Calculated properties

Q: What does r2SCAN+D3(BJ) give for TaSn2S3TeSe2 (Cm)?
A: The energy of mixing from TaSn2S3Se3 and TaSn2S3Te3 in the Cm structure is 0.037 meV/atom.